First-principles data

compound  symmetry  functional  result
CsRbMnF6  F-43m  r²SCAN+U shifted to the HSE06 gap  refractive index at long wavelengths 1.52; electronic permittivity 2.31; refractive index at 589 nm 1.53; Abbe number 48; onset of direct absorption at 1 per μm 6.31 eV; computed onset above band gap 0.73 eV
La₂Cu₄AuSi₃  P-4m2, #115  DFT (r2SCAN)  resistivity times mean free path along worst axis 25.9 ×10⁻¹⁶ Ω m²
Cs₄Ge(P₂S₆)₂  C2/c, #15  r²SCAN+rVV10  mean Bader charge (Cs) 0.84 e; mean Bader charge (Ge) 1.40 e; mean Bader charge (P) 1.49 e; mean Bader charge (S) -0.89 e
Tl₃OI  P6₃/mmc, #194  r²SCAN + SOC  valence spin splitting 0.00 meV; valence spin splitting coefficient α 0.00 eV Å; conduction spin splitting 0.00 meV; conduction spin splitting coefficient α 0.00 eV Å
KTlCu2F6  Fm-3m  DFT (r2SCAN)  states at Fermi level with spin-orbit coupling 0.20 per eV per atom
SrY₂MnN₄  Cmcm, #63  DFT (r2SCAN)  elastic constant (C11) 256 GPa; elastic constant (C12) 64.7 GPa; elastic constant (C13) 71.5 GPa; elastic constant (C22) 239 GPa; elastic constant (C23) 75.5 GPa; elastic constant (C33) 268 GPa
RhIrPd  Pmmn  DFT (r2SCAN)  states at the Fermi level 1.42 per eV per atom
ScMnCo₄  F-43m, #216  DFT (r2SCAN)  plasma frequency 4.46 eV; rms Fermi velocity 3.02 ×10⁵ m/s; resistivity times mean free path 9.04 ×10⁻¹⁶ Ω m²; spin polarisation of current 22 %
Na2LiUO4  I4/mmm  r²SCAN+U  energy above hull 24 meV/atom; density 5.68 g/cm³
SrVSi2O6  C2/c  r²SCAN+U  bulk modulus 123 GPa
Ta₂AuAl₃  P6₃/mmc, #194  DFT (r2SCAN)  bulk modulus 179 GPa
Pb2BiFeO6  C2/m  r²SCAN+U  volume 13.5 Å³ per atom
ZnVAs₂O₇  P2₁/c, #14  r²SCAN+U  field gradient Vzz (Zn) 5.32 ×10²¹ V/m²; field gradient's asymmetry (Zn) 0.15; quadrupole coupling size (Zn) 15.7 MHz; highest NQR line (Zn) 4.68 MHz; field gradient Vzz (V) 3.43 ×10²¹ V/m²; field gradient's asymmetry (V) 0.78
La₅Ni₂Ga  I4/mcm, #140  DFT (r2SCAN)  states at the Fermi level 0.68 per eV per atom
Cs2CaCl3F  Immm  r²SCAN+rVV10  distance to the next valence band 0.00 eV
Ba₂CaAg₂S₄  C2/m, #12  r²SCAN+rVV10 shifted to the HSE06 gap  computed onset above band gap 0.24 eV; onset of direct absorption at 10 per μm 3.72 eV; direct absorption at 589 nm 0.00 per μm; efficiency of an ideal solar cell 0.5 μm thick by direct absorption 9.9 %